Relaxed structures from a DFT study of the reaction H2O(g) + Cl* → OH* + HCl(g) (exchange with a surface group; the molecule's H atom bonds to the surface group's Cl atom, and the rest of the molecule stays on the surface) at a surface Ga atom on otherwise clean GaN(11-20); a neighbouring N bears H

They can include metastable forms, forms that only their symmetry keeps from distorting, and reference structures, such as a clean host or a free molecule. Many lattices were held, and may come from another functional. Learned potentials proposed many of the starting structures, and made any amorphous part.

A slab (1 Cl, 40 Ga, 19 H, 40 N and 1 O atoms), relaxed in r2SCAN+rVV10 with the first 32 atoms held:
101
Lattice="11.0051 0 0 0 10.3482 0 0 0 22.5" pbc="T T F"
H 3.844 2.071 6
H 9.347 2.071 6
H 1.658 4.658 6
H 7.161 4.658 6
H 3.844 7.245 6
H 9.347 7.245 6
H 1.658 9.832 6
H 7.161 9.832 6
H 1.394 2.281 6.458
H 6.897 2.281 6.458
H 4.109 4.868 6.458
H 9.611 4.868 6.458
H 1.394 7.455 6.458
H 6.897 7.455 6.458
H 4.109 10.042 6.458
H 9.611 10.042 6.458
Ga 0.917 0 7.284
Ga 6.42 0 7.284
N 0.917 1.949 7.284
N 6.42 1.949 7.284
Ga 4.585 2.587 7.284
Ga 10.088 2.587 7.284
N 4.585 4.536 7.284
N 10.088 4.536 7.284
Ga 0.917 5.174 7.284
Ga 6.42 5.174 7.284
N 0.917 7.123 7.284
N 6.42 7.123 7.284
Ga 4.585 7.761 7.284
Ga 10.088 7.761 7.284
N 4.585 9.71 7.284
N 10.088 9.71 7.284
Ga 3.645 0.026 8.871
Ga 9.152 0.024 8.875
N 3.686 1.975 8.894
N 9.19 1.973 8.893
Ga 1.851 2.615 8.875
Ga 7.36 2.619 8.872
N 1.816 4.562 8.898
N 7.309 4.565 8.907
Ga 3.648 5.202 8.873
Ga 9.147 5.205 8.874
N 3.686 7.147 8.897
N 9.196 7.15 8.896
Ga 1.85 7.788 8.88
Ga 7.362 7.784 8.873
N 1.816 9.735 8.894
N 7.317 9.732 8.891
Ga 0.905 0.027 10.469
Ga 6.413 0.03 10.461
N 0.937 1.983 10.465
N 6.44 1.983 10.463
Ga 4.602 2.609 10.457
Ga 10.099 2.613 10.468
N 4.569 4.562 10.48
N 10.065 4.563 10.463
Ga 0.896 5.211 10.466
Ga 6.412 5.205 10.501
N 0.943 7.158 10.474
N 6.423 7.153 10.457
Ga 4.591 7.8 10.466
Ga 10.101 7.79 10.489
N 4.567 9.749 10.465
N 10.074 9.744 10.458
Ga 3.648 0.013 12.111
Ga 9.172 0.01 12.114
N 3.661 1.975 12.077
N 9.179 1.967 12.08
Ga 1.831 2.612 12.113
Ga 7.369 2.616 12.103
N 1.833 4.563 12.085
N 7.302 4.559 12.114
Ga 3.637 5.228 12.052
Ga 9.141 5.202 12.099
N 9.177 7.144 12.063
N 3.671 7.155 12.098
Ga 1.818 7.795 12.146
Ga 7.36 7.764 12.075
N 1.83 9.74 12.084
N 7.346 9.716 12.059
Ga 6.262 0.118 13.438
Ga 4.774 2.651 13.447
Ga 0.714 5.35 13.447
Ga 4.809 7.912 13.449
Ga 0.71 0.142 13.462
Ga 10.261 2.739 13.474
N 6.442 1.933 13.641
N 4.593 4.541 13.633
Ga 10.146 7.863 13.631
N 0.935 1.964 13.675
N 10.06 4.557 13.663
Ga 6.453 5.256 13.725
N 6.481 7.147 13.685
N 0.897 7.152 13.679
N 4.578 9.722 13.665
N 10.056 9.727 13.671
H 4.118 4.803 14.498
H 7.953 7.282 14.722
O 8.913 7.176 15.04
H 9.008 6.212 15.181
Cl 7.202 4.554 15.665

A slab (1 Cl, 40 Ga, 19 H, 40 N and 1 O atoms), relaxed in r2SCAN+rVV10 with the first 32 atoms held:
101
Lattice="11.0051 0 0 0 10.3482 0 0 0 22.5" pbc="T T F"
H 3.844 2.071 6
H 9.347 2.071 6
H 1.658 4.658 6
H 7.161 4.658 6
H 3.844 7.245 6
H 9.347 7.245 6
H 1.658 9.832 6
H 7.161 9.832 6
H 1.394 2.281 6.458
H 6.897 2.281 6.458
H 4.109 4.868 6.458
H 9.611 4.868 6.458
H 1.394 7.455 6.458
H 6.897 7.455 6.458
H 4.109 10.042 6.458
H 9.611 10.042 6.458
Ga 0.917 0 7.284
Ga 6.42 0 7.284
N 0.917 1.949 7.284
N 6.42 1.949 7.284
Ga 4.585 2.587 7.284
Ga 10.088 2.587 7.284
N 4.585 4.536 7.284
N 10.088 4.536 7.284
Ga 0.917 5.174 7.284
Ga 6.42 5.174 7.284
N 0.917 7.123 7.284
N 6.42 7.123 7.284
Ga 4.585 7.761 7.284
Ga 10.088 7.761 7.284
N 4.585 9.71 7.284
N 10.088 9.71 7.284
Ga 3.646 0.027 8.871
Ga 9.154 0.024 8.875
N 3.687 1.975 8.894
N 9.191 1.972 8.893
Ga 1.851 2.616 8.875
Ga 7.361 2.619 8.871
N 1.815 4.563 8.899
N 7.308 4.566 8.908
Ga 3.648 5.202 8.873
Ga 9.146 5.205 8.873
N 3.685 7.147 8.897
N 9.196 7.15 8.897
Ga 1.848 7.788 8.881
Ga 7.362 7.783 8.871
N 1.817 9.736 8.893
N 7.319 9.731 8.89
Ga 0.907 0.029 10.467
Ga 6.416 0.031 10.458
N 0.939 1.985 10.467
N 6.442 1.983 10.462
Ga 4.604 2.61 10.457
Ga 10.1 2.616 10.465
N 4.568 4.563 10.479
N 10.063 4.566 10.458
Ga 0.895 5.21 10.47
Ga 6.411 5.201 10.505
N 0.944 7.159 10.476
N 6.419 7.15 10.454
Ga 4.588 7.801 10.465
Ga 10.102 7.788 10.49
N 10.077 9.742 10.458
N 4.57 9.75 10.464
Ga 3.651 0.015 12.108
Ga 9.178 0.014 12.111
N 3.665 1.977 12.077
N 9.181 1.965 12.073
Ga 1.837 2.622 12.114
Ga 7.374 2.619 12.1
N 1.833 4.572 12.089
N 7.3 4.56 12.119
Ga 3.637 5.229 12.053
Ga 9.14 5.196 12.102
N 9.173 7.14 12.067
N 3.672 7.157 12.102
Ga 7.359 7.76 12.061
N 1.837 9.739 12.08
N 7.352 9.712 12.056
Ga 1.815 7.795 12.151
Ga 6.26 0.124 13.419
Ga 4.779 2.66 13.446
Ga 4.813 7.909 13.448
Ga 0.729 0.153 13.456
Ga 10.271 2.731 13.465
Ga 0.703 5.354 13.455
N 6.444 1.933 13.635
N 4.594 4.547 13.626
N 10.066 4.538 13.637
Ga 10.129 7.873 13.622
N 0.951 1.97 13.679
N 6.489 7.141 13.682
N 0.88 7.16 13.683
N 4.583 9.719 13.663
N 10.074 9.746 13.669
Ga 6.467 5.241 13.752
H 4.125 4.803 14.496
H 7.784 7.39 14.61
O 8.753 7.481 15.02
H 8.73 8.233 15.626
Cl 7.096 4.545 15.713

A slab (1 Cl, 40 Ga, 19 H, 40 N and 1 O atoms), relaxed in r2SCAN+rVV10 with the first 32 atoms held:
101
Lattice="11.0051 0 0 0 10.3482 0 0 0 22.5" pbc="T T F"
H 3.844 2.071 6
H 9.347 2.071 6
H 1.658 4.658 6
H 7.161 4.658 6
H 3.844 7.245 6
H 9.347 7.245 6
H 1.658 9.832 6
H 7.161 9.832 6
H 1.394 2.281 6.458
H 6.897 2.281 6.458
H 4.109 4.868 6.458
H 9.611 4.868 6.458
H 1.394 7.455 6.458
H 6.897 7.455 6.458
H 4.109 10.042 6.458
H 9.611 10.042 6.458
Ga 0.917 0 7.284
Ga 6.42 0 7.284
N 0.917 1.949 7.284
N 6.42 1.949 7.284
Ga 4.585 2.587 7.284
Ga 10.088 2.587 7.284
N 4.585 4.536 7.284
N 10.088 4.536 7.284
Ga 0.917 5.174 7.284
Ga 6.42 5.174 7.284
N 0.917 7.123 7.284
N 6.42 7.123 7.284
Ga 4.585 7.761 7.284
Ga 10.088 7.761 7.284
N 4.585 9.71 7.284
N 10.088 9.71 7.284
Ga 3.651 0.025 8.874
Ga 9.146 0.026 8.874
N 3.687 1.974 8.894
N 9.19 1.974 8.895
Ga 1.856 2.615 8.871
Ga 7.356 2.62 8.876
N 1.82 4.563 8.894
N 7.307 4.565 8.909
Ga 3.658 5.207 8.875
Ga 9.139 5.2 8.873
N 9.188 7.147 8.894
N 3.692 7.151 8.898
Ga 1.857 7.787 8.87
Ga 7.353 7.785 8.878
N 1.815 9.734 8.894
N 7.316 9.734 8.892
Ga 0.897 0.035 10.457
Ga 6.417 0.029 10.471
N 0.93 1.986 10.461
N 6.448 1.983 10.468
Ga 4.609 2.608 10.458
Ga 10.091 2.616 10.471
N 4.581 4.56 10.472
N 10.056 4.567 10.468
Ga 0.889 5.2 10.451
Ga 6.421 5.209 10.517
N 0.911 7.153 10.455
N 6.446 7.154 10.465
Ga 4.612 7.797 10.479
Ga 10.076 7.795 10.473
N 4.573 9.749 10.461
N 10.064 9.745 10.47
Ga 3.663 5.235 12.044
N 3.657 7.157 12.048
Ga 1.852 7.797 12.046
Ga 3.663 0.012 12.11
Ga 9.148 0.016 12.122
N 3.665 1.976 12.069
N 9.177 1.965 12.093
Ga 1.847 2.613 12.097
Ga 7.356 2.618 12.125
N 1.849 4.564 12.061
N 7.301 4.562 12.137
Ga 9.127 5.191 12.116
N 9.175 7.142 12.105
Ga 7.308 7.764 12.15
N 1.828 9.739 12.068
N 7.341 9.715 12.074
Ga 6.217 0.091 13.445
Ga 0.746 0.168 13.449
Ga 0.735 5.312 13.413
Ga 4.774 2.656 13.457
Ga 10.264 2.742 13.47
Ga 10.277 7.909 13.47
N 6.43 1.908 13.641
N 4.586 4.537 13.628
Ga 4.649 7.861 13.591
N 0.946 1.98 13.672
N 10.088 4.559 13.651
N 0.986 7.138 13.682
N 6.364 7.154 13.655
N 4.532 9.729 13.68
N 10.092 9.72 13.675
Ga 6.452 5.297 13.772
H 4.111 4.833 14.483
H 2.294 7.254 14.558
O 3.279 7.19 14.952
Cl 7.175 4.544 15.686
H 3.304 7.692 15.776

A slab (40 Ga, 18 H, 40 N and 1 O atoms), relaxed in r2SCAN+rVV10 with the first 32 atoms held:
99
Lattice="11.0051 0 0 0 10.3482 0 0 0 22.5" pbc="T T F"
H 3.844 2.071 6
H 9.347 2.071 6
H 1.658 4.658 6
H 7.161 4.658 6
H 3.844 7.245 6
H 9.347 7.245 6
H 1.658 9.832 6
H 7.161 9.832 6
H 1.394 2.281 6.458
H 6.897 2.281 6.458
H 4.109 4.868 6.458
H 9.611 4.868 6.458
H 1.394 7.455 6.458
H 6.897 7.455 6.458
H 4.109 10.042 6.458
H 9.611 10.042 6.458
Ga 0.917 0 7.284
Ga 6.42 0 7.284
N 0.917 1.949 7.284
N 6.42 1.949 7.284
Ga 4.585 2.587 7.284
Ga 10.088 2.587 7.284
N 4.585 4.536 7.284
N 10.088 4.536 7.284
Ga 0.917 5.174 7.284
Ga 6.42 5.174 7.284
N 0.917 7.123 7.284
N 6.42 7.123 7.284
Ga 4.585 7.761 7.284
Ga 10.088 7.761 7.284
N 4.585 9.71 7.284
N 10.088 9.71 7.284
Ga 3.647 0.023 8.876
Ga 9.15 0.025 8.874
N 3.686 1.974 8.894
N 9.19 1.973 8.895
Ga 1.853 2.614 8.875
Ga 7.358 2.612 8.874
N 1.815 4.562 8.9
N 7.316 4.559 8.895
Ga 3.648 5.209 8.873
Ga 9.149 5.204 8.872
N 9.188 7.148 8.893
N 3.694 7.151 8.898
Ga 1.858 7.785 8.878
Ga 7.353 7.789 8.876
N 1.813 9.734 8.895
N 7.317 9.736 8.893
Ga 0.906 0.026 10.469
Ga 6.406 0.025 10.466
N 0.933 1.983 10.466
N 6.438 1.98 10.465
Ga 4.599 2.606 10.463
Ga 10.097 2.615 10.467
N 4.57 4.56 10.477
N 10.062 4.567 10.467
Ga 0.896 5.208 10.467
Ga 6.407 5.215 10.458
N 0.924 7.156 10.466
N 6.437 7.157 10.462
Ga 4.595 7.799 10.498
Ga 10.088 7.792 10.47
N 10.068 9.745 10.466
N 4.567 9.75 10.462
Ga 3.629 5.253 12.045
Ga 9.152 0.022 12.111
N 3.663 1.964 12.078
N 9.172 1.971 12.082
Ga 1.843 2.608 12.109
Ga 7.349 2.593 12.112
N 7.315 4.542 12.078
N 1.832 4.558 12.092
Ga 9.145 5.202 12.106
N 9.152 7.147 12.079
N 3.676 7.164 12.069
Ga 1.859 7.781 12.107
Ga 7.312 7.794 12.127
N 1.828 9.732 12.08
N 7.335 9.736 12.073
Ga 3.666 10.331 12.13
Ga 0.74 0.15 13.462
Ga 6.218 0.098 13.46
Ga 4.754 2.633 13.47
Ga 10.267 2.736 13.462
Ga 0.719 5.334 13.459
Ga 6.316 5.381 13.454
Ga 10.25 7.918 13.455
N 4.603 4.52 13.645
N 6.44 1.936 13.673
N 0.939 1.967 13.674
N 10.056 4.55 13.664
N 0.922 7.147 13.674
N 6.399 7.171 13.664
N 4.55 9.714 13.69
N 10.067 9.732 13.67
Ga 4.593 7.819 13.766
H 4.136 4.998 14.436
O 3.691 6.825 15.036
H 2.754 7.07 15.023
